Calculated properties

Electrons in CaPd3O4 (Pm-3n) was studied in r2SCAN with spin–orbit coupling (remark: The undoped crystal's own electrons and holes change the coefficient by 10 μV/K or more up to 10²⁰ per cm³ at 300 K, up to 10²¹ at 600 K and up to 10²¹ at 900 K, and the second set's often at heavier doping and lower temperature too. Those values, of which some even have their sign reversed, hang on the overlap, and on giving electrons and holes the same relaxation time. r2SCAN can close a real gap), where its Seebeck coefficient S at T = 900 K and doping concentration 1e+18 cm⁻³ equals 26 uV/K, its Seebeck coefficient S at T = 900 K and doping concentration 1e+19 cm⁻³ equals 26 uV/K, its Seebeck coefficient S at T = 900 K and doping concentration 1e+20 cm⁻³ equals 18 uV/K and its Seebeck coefficient S at T = 900 K and doping concentration 1e+21 cm⁻³ equals -39 uV/K.